Computed values

At the HSE06 hybrid DFT level, As3 B1 Ga2 O12 (C2) shows a calculated direct band gap of 5.99 eV, a ρ of 3.56 g/cm³ and a decomposition energy (negative if stable) of 12 meV atom⁻¹.